Within r²SCAN, RbFeCl3 in Pm-3m (-0.75% uniaxial strain along [001]) (remark: doubtful: the cell isn't fully relaxed) is found to have a magnetic moment of 0.00 μB/atom.
Hf₄Ag₃PdCu₄ in Cmmm, No. 65 was studied in r²SCAN, where its density equals 11.76 g/cm³, its mean distance to the nearest neighbour equals 2.751 Å, its lattice constant a equals 6.647 Å, its lattice constant b equals 17.17 Å and its lattice constant c equals 6.921 Å.
Within PBEsol, VSiC₂ in R3m, No. 160 is found to have a density of states within about 0.2 eV of the Fermi level of 0.532 states/eV per atom, a mean Fermi velocity of 2.530 10⁵ m/s, a shear modulus (Hill average) of 94.27 GPa, a Young's modulus (Hill average) of 246.3 GPa, an elastic constant C11 of 402.7 GPa and an elastic constant C12 of 132.7 GPa.
C₁₀H₁₆N₂O₂ in P1̄, No. 2 (at 1.5 GPa) was studied in r²SCAN, where its calculated band gap equals 3.23 eV.
LaMgPS in R-3m was studied in r²SCAN, where its shear modulus (Hill average) equals 28.25 GPa, its Young's modulus (Hill average) equals 73.73 GPa, its elastic constant C11 equals 99.80 GPa, its elastic constant C12 equals 55.00 GPa and its elastic constant C13 equals 44.19 GPa.
Within AM05, Au₄TeSe₅ in I4/m, No. 87 is found to have a density of states within about 0.2 eV of the Fermi level of 0.425 states/eV per atom.
Within r²SCAN, SrNiYTaO₆ in F4̄3m, No. 216 (remark: doubtful: two programs disagree under PBEsol) is found to have an electron effective mass of 0.73 m_e.
Hf₆MnAsP in P6̄, No. 174 (spins alternating (0001) planes) was studied in r²SCAN (remark: doubtful: it includes the strain energy of another functional's geometry), where its energy relative to the ferromagnetic start equals 152.0 meV per Mn atom.
Pd6BBi2 in Fm-3m was studied in r²SCAN, where its density of states within about 0.2 eV of the Fermi level equals 0.462 states/eV per atom, its shear modulus (Hill average) equals 19.32 GPa, its Young's modulus (Hill average) equals 55.29 GPa, its elastic constant C11 equals 162.0 GPa, its elastic constant C12 equals 118.0 GPa and its elastic constant C44 equals 17.73 GPa.
Within r2SCANh, Hf₂SnS₂Se₄ in P3m1, No. 156 is found to have a calculated smallest direct gap of 2.236 eV.
Within r2SCAN+rVV10, LaYAl2O6 in Imm2 (remark: doubtful) is found to have a hole mass (harmonic mean over directions) of 1.060 m_e.
Hg₃Zn₄Te₇ in R3m, No. 160 (-3% biaxial strain in the (0001) plane) was studied in PBEsol, where its energy relative to the unstrained cell equals 15.41 meV/atom and its mean in-plane stress, positive in tension equals -2.681 GPa.
Within MGGAC, MgScPt₄Ga₂ in Amm2, No. 38 is found to have a density of states within about 0.2 eV of the Fermi level of 0.323 states/eV per atom.
C₁₀H₈I₂N₂Pt in C2/c, No. 15 was studied in rVV10 (remark: without LO-TO splitting), where its highest zone-center phonon equals 3122 cm-1.
Within HSE06, Ir4Rh2NiAl7 in C2/m is found to have a volume of 13.1 Å³/atom.
Within PBEsol, CaPb₃ in Pm3̄m, No. 221 (-3% biaxial strain in the (001) plane, other dimensions held) is found to have a lowest optical phonon at the zone centre (negative if imaginary) of 52.65 cm⁻¹.
Within HISS, Cr3Si-type Nb₃Al (-1.5% uniaxial strain along [001]) is found to have a density of states within about 0.2 eV of the Fermi level of 0.834 states/eV per atom, an energy relative to the unstrained cell of -3.441 meV/atom and a uniaxial stress, positive in tension of 0.392 GPa.
MgMnCu4Cd2 in P4/mmm was studied in SCAN, where its density of states within about 0.4 eV of the Fermi level equals 0.312 states/eV per atom and its largest spin moment on one atom equals 4.086 μB.
Within PBEsol, HfAu₄ in I4/mmm, No. 139 is found to have a volume of 17.6 Å³/atom.
TiFeAs in P6̄2m, No. 189 was studied in MS1, where its volume equals 13.2 Å³/atom.
Within LDA, Cs2Cd2AsBi in P4mm is found to have a density of states within about 0.2 eV of the Fermi level of 0.073 states/eV per atom, a shear modulus (Hill average) of 13.74 GPa, a Young's modulus (Hill average) of 35.33 GPa, an elastic constant C11 of 58.04 GPa, an elastic constant C12 of 12.12 GPa and an elastic constant C13 of 17.40 GPa.
PtNi₂CuGa₄ in P4mm, No. 99 was studied in r²SCAN, where its formation energy equals -0.30 eV/atom.
Within PBEsol, Cd3Hg2S3Te2 in I-4m2 is found to have a formation energy of -0.35 eV/atom.
KAu₂PSe₄ in I222, No. 23 was studied in PBEsol, where its lowest optical phonon at the zone centre (negative if imaginary) equals 15.53 cm⁻¹.
Within r2SCAN+D3(BJ), C₄Cl₄S₃ in P1̄, No. 2 (remark: doubtful) is found to have a hole mass (harmonic mean over directions) of 3.832 m_e.
Within r²SCAN, In₂Ga₂Al₂AsN₅ in C2, No. 5 is found to have a density of 5.652 g/cm³, a mean distance to the nearest neighbour of 2.012 Å, a lattice constant a of 6.803 Å, a lattice constant b of 28.71 Å, a lattice constant c of 4.820 Å and a β of the conventional cell of 134.8 °.
Within r²SCAN, Mo2CrMn3 in R-3m (remark: without LO-TO splitting) is found to have a highest zone-center phonon of 335 cm-1.
Within r²SCAN, YB₂ in P6/mmm, No. 191 (on the lattice of NpB2) is found to have a bulk modulus of 195 GPa.
4H-SnS₂ (+2% uniaxial strain along [11-20], other dimensions held) was studied in HSE06+D3, where its mean distance to the nearest neighbour equals 2.549 Å, its shortest distance from Sn to its first shell of neighbours equals 2.549 Å and its longest distance from Sn to its first shell of neighbours equals 2.577 Å.
Sc5CoGa4 in P4/mmm (-3% biaxial strain in the (001) plane) was studied in PBEsol, where its volume equals 17.2 Å³/atom.
Within PBEsol, Ag₂CdS₂ in P2₁/c, No. 14 is found to have an elastic Debye temperature of 142.4 K.
NbWS5 in P21/m (on the lattice of NbWSe5) was studied in HSE06, where its calculated band gap equals 0.00 eV.